Computed values

Task: estimate the HSE06 result for an Al atom (bonded to 4 O at 1.72 to 1.87 Å; 2.0 Å from the defect's centre; 0.8 Å into the amorphous Al2O3 from the interface) at an O vacancy (charge +2; 0.6 Å into the amorphous In3GaZn2O8 from the interface) in a stack of non-crystalline Al₂O₃ layer over a non-crystalline In₃GaZn₂O₈ underlayer (remark: one small model of the interface; includes a wider rearrangement of the stack; atoms move off their sites).
Answer: net charge on Al from ground-state IAO population analysis 1.36 e

Task: estimate the r²SCAN result for an O vacancy near the interface of amorphous Al₂O₃ on cubic bixbyite In₂O₃(001) (0.1 Å into the bixbyite In2O3 from interface 2, at a site bonded to 1 Al + 2 In, Fermi level at the VBM of bixbyite In2O3, against O2 molecules) (remark: one site in one model; not checked against measurements).
Answer: E_f (q = +2) 0.38 eV, E_f (q = +1) 2.58 eV and E_f (q = 0) 4.52 eV

Task: estimate the HSE06 on r²SCAN geometries result for a metal with a share of the trapped electrons at interstitial H (charge -1; with two electrons trapped on metals) in In-Ga-Zn oxide (amorphous, 2:1:3 metal atomic ratio) (remark: such values missed their lab check; a learned potential made the glass; some sites may ionize in a larger cell; most sites include a lasting rearrangement of the glass; most sites are probably less stable than at charge +1).
Answer: magnitude of the ⁷¹Ga quadrupole coupling constant C_Q, averaged over 5 sites where the metal is Ga 23.9 MHz, ⁷¹Ga nuclear quadrupole coupling constant C_Q (smallest absolute value, 5 sites with Ga in that position) 15.2 MHz, ⁷¹Ga nuclear quadrupole coupling constant C_Q (largest absolute value, 5 sites with Ga in that position) 34.5 MHz and 1σ width of the distribution of ⁷¹Ga quadrupolar coupling magnitudes C_Q over 5 sites where that atom is gallium 8.5 MHz

Q: What does r²SCAN+rVV10 give for the band of the skeletal bend at CH bonded to two C and Rh (the 2nd highest in wavenumber of 3 such; 2 modes per cell) at the reacting site before the step C5H5* + H* → CpH (earlier: CpH dissociates at a bond to H) on bare (111)-oriented Rh (1.0 nm² supercell) (remark: not checked against measurements)?
A: The out-of-plane IR intensity per cell is 0.0 km/mol.

Task: estimate the RPBE//r²SCAN+rVV10 result for the etch step (*N)SiF3 + H(g) → *N• + SiHF3(g) (H• breaking the last Si-N back bond, from the Si side; once the site has reacted with 2 HF) on NH₂/NH-terminated β-Si₃N₄(0001) (6.0 NH₂/nm², 6.0 NH/nm²) (1.50 nm² supercell) (remark: r2SCAN+rVV10 missed its lab check on barriers; a lower path may exist; any barrier to the etchant's arrival is left out; semilocal DFT tends to lower or remove radicals' barriers; the saddle covers only a later part of the step; the saddle covers only part of the step).
Answer: reverse barrier from the adsorbed products 0.56 eV

Task: estimate the rev-vdW-DF2 result for SiCl₃ adsorbed on Ni-terminated δ-Ni₂Si(100) (axes b < a < c) precovered with 2.9 PF₃ per nm² (1.05 nm² surface supercell).
Answer: net atoms-in-molecules (AIM) charge of the adsorbate -0.01 e, work-function difference between the surface with and without the adsorbate 0.13 eV and maximum harmonic vibrational wavenumber of the adsorbate 533 1/cm

Q: What does PBEsol on HSE06 geometries give for Ti on Hf's site next to interstitial H in HfSiO4 (space group I41/amd) (charge 0, spin 1/2, about C1 symmetry, nucleus: H with 1 O at 0.98 Å, part of the defect, 2.42 Å from the atom with the most spin)?
A: The isotropic component of the ¹H hyperfine tensor is 1.78 MHz, the ¹H anisotropic hyperfine constant b (A∥ = a + 2b) is 6.00 MHz and the N↑ − N↓ in the atom's Voronoi cell is 0.011 electrons.

Task: estimate the LDA result for a CuYP₂Se₆ monolayer isostructural with monolayer CuInP₂S₆ (undistorted form, cell fixed to the polar phase) (remark: not checked against measurements).
Answer: ΔE relative to the polar state 40.36 meV per 10-atom cell

Q: What does LAK on r²SCAN geometries give for a Ga atom (bonded to 4 O; 2.38 Å from the defect) at an O vacancy holding one H (charge +1; as H on metal; the missing O was bonded to 1 In, 2 Ga and 1 Zn; nearest metals Ga at 2.0 Å, Zn at 2.1 Å, In at 2.3 Å, Ga at 2.4 Å and Ga at 3.4 Å) in amorphous In-Ga-Zn oxide (In:Ga:Zn = 2:3:1) (remark: such values missed their lab check; a learned potential made the glass; includes a lasting rearrangement of the glass)?
A: The ⁷¹Ga quadrupole coupling constant (C_Q) is -16.7 MHz.

Task: estimate the LAK ΔSCF on r²SCAN geometries result for an O atom (bonded to 1 Al at 1.84 Å, 2 Zr at 2.12 to 2.29 Å and 1 W at 2.31 Å; bonded to the added Al; 1.4 Å outside the electrode's outer plane that the polarization points towards) at Al on W's site (0.6 Å outside the electrode's outer plane that the polarization points towards) in a stack of W(001)/orthorhombic Hf₀.₅Zr₀.₅O₂/W(001) stack with 6.0 extra O atoms per nm² (remark: atoms' shifts narrowly missed their lab check; one small model of the interface; the stack has a lower, rebuilt form; the shift's zero is unsure by a few tenths of an eV).
Answer: O 1s core-level shift vs. the average line 3–5.5 Å from the metal in pristine orthorhombic Hf₀.₅Zr₀.₅O₂ -0.07 eV

Q: What does r²SCAN give for vacancy-mediated migration of Rh in IrSi (iridium monosilicide) (space group Pnma, No. 62) (replacing iridium, paired with an iridium vacancy, b the shortest and c the longest axis)?
A: The QTAIM charge of Rh in the ground-state configuration is -0.78 e, the μ(Rh) in the lowest-energy state is 0 Bohr magnetons, the relaxation volume in the lowest-energy state is -4.7 Å3, the d_min(Rh-Si) in the lowest-energy configuration is 2.38 Å and the d_min(Rh-Ir) in the lowest-energy configuration is 2.80 Å.

Task: estimate the rev-vdW-DF2 result for the band of the Ru-O stretch of O bonded to C and Ru (one mode per cell) at the reacting site after the step CoCp(CO)2 → Co(C5H5)(CO)* + CO* on bare (0001)-oriented Ru (1.0 nm² supercell) (remark: the product may have lower forms).
Answer: average length of the stretching bonds 2.203 Å

Q: What does rev-vdW-DF2//r²SCAN+rVV10 give for the reaction H2(g) + CH3* → H* + CH4(g) (exchange with a surface group; the molecule's H atom bonds to the surface group's C atom, and the rest of the molecule stays on the surface) at a surface In atom on otherwise clean InN(11-20) (a neighbouring N bears H, 1.40 nm² cell) (remark: not checked against measurements)?
A: The surface reaction barrier from the adsorbed reactant, E_act is 1.18 eV, the transition-state energy relative to the separated reactants is 1.10 eV, the reverse barrier from the adsorbed products is 1.28 eV and the energetic span of the reaction path, desorption included (largest rise from any state to a later one) is 1.18 eV.

Q: What does r²SCAN+rVV10 give for a capacitor at V = 0 (film: wurtzite Al₀.₆₇Sc₀.₃₃N (0001), both electrodes: TiN (111) with Ti termination) (8 cation planes thick, ordered alloy with zigzag chains of the rarer cation, rock-salt TiN strained to fit the film, abrupt single-domain model, polarized from bottom to top, with one added H atom in the layer of cation plane 2 from the bottom, one per 55 Å², neutral cell, planes counted from the interface that the polarization points away from) (remark: not checked against measurements; the electrode is strained by up to 5.6%)?
A: The energy shift of the bands in cation layer 7 upon defect formation (EF set to zero) is -0.09 eV and the energy shift of the bands in cation layer 8 upon defect formation (EF set to zero) is -0.04 eV.

Task: estimate the harmonic transition-state theory on r²SCAN+rVV10//rev-vdW-DF2 result for the reaction HfI2* + H* → HfI* + HI* on Hf/N-terminated HfN(100) (remark: the same calculation in rev-vdW-DF2 missed its lab check on barriers; freeing the products takes more than this barrier; a reactant or product has no intact minimum).
Answer: log10 of the forward reaction rate per site in s⁻¹ at unit coverages and 200 °C -21.5, log10 of the forward reaction rate per site in s⁻¹ at unit coverages and 300 °C -15.4 and log10 of the forward reaction rate per site in s⁻¹ at unit coverages and 400 °C -11.2

Q: What does r²SCAN+rVV10//rev-vdW-DF2 give for CNH2 adsorbed on Pt(111) (remark: the same calculation in rev-vdW-DF2 missed its lab check)?
A: The E_form (ref. CH₄(g), NH₃(g), H₂(g)) is 0.55 eV.

Q: What does optB88-vdW//rev-vdW-DF2 give for the SiH₃CH₃* → SiH₂CH₃* + H* step on a RhSi(011) surface (MnP type, b < a < c) terminated by Si and precovered with 12.6 Si atoms per nm² (1.58 nm² surface supercell) (remark: not checked against measurements; the search may have missed a lower arrangement of the layer)?
A: The reaction energy with each species adsorbed separately is -0.72 eV.

Task: estimate the r²SCAN on HSE06 geometries result for Ga-site Pd (PdGa) in GaN (gallium mononitride) (charge -1, spin 1, about Cs symmetry, nucleus: N with 3 Ga at 1.91 Å and 1 Pd at 2.14 Å, 2.14 Å from the atom with the most spin) (remark: in a test radical the isotropic part was over 25% off the all-electron value).
Answer: ¹⁴N isotropic hyperfine coupling constant 19.6 MHz and nitrogen-14 anisotropic hyperfine parameter (A∥ − a)/2 5.08 MHz

Q: What does DD-r²SCAN give for Hf on Al's site next to Hf on Al's site in α-Al2O3 (space group R-3c) (in its lowest form at each charge) (remark: the spin is unsure; not checked against measurements)?
A: The trap level Et − Ev (−1/0) is 8.28 eV, the pressure coefficient of ε(0/-1) − EV is 13 meV/GPa and the pressure coefficient of the depth of the (0/-1) charge transition level below the conduction band edge is 37 meV/GPa.

Q: What does DD-RSH-CAM give for B-site Sr (SrB) in Al₇BN₈ (space group Cm, No. 8) (atomically ordered alloy) (remark: this method missed its lab check)?
A: The upper limit of the stable charge-state range is 2 e and the q_min (lowest stable charge state) is -1 e.

Q: What does PBEsol on rescaled r²SCAN geometries give for a freestanding 0.59-nm-diameter nanowire oriented along the [0001] direction of Ni₂Al₃ (space group P3̄m1, No. 164) (10 atoms per unit cell, composition Al₆Ni₄) (remark: not checked against measurements)?
A: The energy per atom relative to the bulk crystal at 0 K is 1.236 eV per atom and the excess energy normalized by the nominal surface area at 0 K is 2.18 J m⁻².

Task: estimate the RPBE//rev-vdW-DF2 result for CH2 adsorbed on Si-terminated NbSi2(10-12) precovered with 11.7 Si per nm² (1.53 nm² cell) (remark: the same calculation in rev-vdW-DF2 missed its lab check on clean surfaces; the layer has a lower arrangement that the search missed).
Answer: energy of formation from CH₄(g) and H₂(g) 0.41 eV and ΔE_ads relative to the clean surface (positive = weaker adsorption) -0.50 eV

Q: What does r²SCAN give for an O atom (bonded to 2 Ga and 1 Zn; 2.91 Å from the defect) (the higher in shift of 2 such) at an O vacancy with two H 3.4 and 5.8 Å away (charge +2; as one H on metal and a hydroxyl; the missing O was bonded to 2 Ga and 1 Zn; the metals nearest to the vacant site are Ga at 1.7 Å, Ga at 2.0 Å, Zn at 2.2 Å, Ga at 3.3 Å and Zn at 3.4 Å) in amorphous Ga-Zn oxide (Ga:Zn = 2:1) (remark: not checked against measurements; a learned potential made the glass; includes a lasting rearrangement of the glass; without the cell's charged background, about 0.2 eV higher per unit of positive charge; with the core hole its sign may differ)?
A: The initial-state O 1s core-level shift (CLS) from the mean O binding energy in the defect-free film is -0.07 eV and the O 1s binding energy shift in the initial-state approximation, relative to the same atom without the defect is -0.17 eV.

Q: What does HSE06 on r²SCAN geometries give for an extra Au atom in amorphous InGaZnO4 (charge +1, Fermi level at mid-gap, mean over cells' lowest sites) (remark: not checked against measurements; a learned potential made the glass)?
A: The insertion energy relative to an isolated Au atom is -2.45 eV.

Task: estimate the rev-vdW-DF2 result for CH₃CH(CH₃)OH* decomposition to CH₃CH(CH₂)OH* + H* over Ir(111) in the presence of coadsorbed ethylcyclopentadienyl (EtCp) at 1.9 nm⁻² (1.61 nm² surface supercell) (remark: this method missed its lab check on clean surfaces' barriers; it binds differently on the clean surface; the clean surface's cell may differ in width).
Answer: ETS(covered) − ETS(clean), both relative to the gas phase 0.34 eV

Task: estimate the r²SCAN result for a free-standing 0.5 nm thick (0001) film of Cu2Al3 (space group P-3m1) (5 atomic layers, both faces Al-terminated and cut 0.95 Å above the next Cu layer).
Answer: relaxed interlayer spacing d_1,2 (layers numbered from the top) 0.719 Å, relaxed interlayer spacing d_2,3 (layers numbered from the top) 0.942 Å and relaxed interlayer spacing d_3,4 (layers numbered from the top) 0.942 Å

Task: estimate the r²SCAN result for a complex of Zr-site La and interstitial H (La_Zr–Hᵢ) in HfZrO₄ (hafnium zirconate) (space group Pc, No. 7) (polar orthorhombic phase, alternating Hf/Zr (001) layers, charge state 0).
Answer: q_Bader(Hf) for one atom 3.8 Å from the defect center 2.64 e, q_Bader(Zr) for one atom 4.0 Å from the defect center 2.66 e, q_Bader(O) for one atom 4.7 Å from the defect center -1.34 e and q_Bader(O) for one atom 4.9 Å from the defect center -1.34 e

Q: What does ωB97M-V//ωB97X-D3(BJ) give for the gas-phase dissociative electron attachment e⁻ + PdH(hfac) → PdH⁻ + hfac (hfac: hexafluoroacetylacetonato) (remark: not checked against measurements)?
A: The thermodynamic energy threshold E_thr at 0 K is 1.71 eV.

Task: estimate the r²SCAN+rVV10 result for one H2 molecule in GeO₂ glass (at one cell's bottleneck, in a ring of 9 Ge and 9 O atoms, centred 2 Å from the nearest atom of the undisturbed glass, closest contact H to O 2.09 Å, at the transition state) (remark: a learned potential made the glass).
Answer: highest harmonic frequency of the guest (host atoms fixed) 4330 1/cm, 2nd highest harmonic vibrational wavenumber of the guest in the rigid glass 840 1/cm, harmonic wavenumber ν̃ of the 3rd highest guest mode in a rigid glass matrix 690 1/cm, 4th highest harmonic frequency of the guest (host atoms fixed) 490 1/cm and 5th highest harmonic frequency of the guest (host atoms fixed) 450 1/cm

Task: estimate the r²SCAN result for a single Ni impurity atom in glassy SiOₓ with x = 1.5 (total cell charge 0, mean over cells of the lowest-energy site) (remark: the glass is a bond-switching model).
Answer: total magnetization 0.0 Bohr magnetons

Task: estimate the r²SCAN ΔSCF on r²SCAN+rVV10 geometries result for an N atom (bonded to H and 2 C, and to Ti of the surface) of intact adsorbed HNEtMe on clean TiN(100) surface (surface coverage 0.86 nm⁻²) (remark: its lab check passed, but had no case like this).
Answer: initial-state contribution to the N 1s core-level shift relative to the substrate peak 1.93 eV

Task: estimate the rev-vdW-DF2//r²SCAN+rVV10 result for the reaction H* + H* → H2(g) (recombinative desorption) at two top atoms that face each other across a trough (Ge-H and Ge-H) on H-covered Ge(110) (1.36 nm² cell) (remark: r2SCAN+rVV10 missed its lab check on barriers).
Answer: Ea 1.47 eV and reverse barrier from the adsorbed products 0.11 eV